{"compound": "AuNiSe2", "space_group": "Amm2", "method": "RPBE", "mean density of states in a window of roughly ±0.4 eV centred on E_F [states/eV per atom]": 0.734}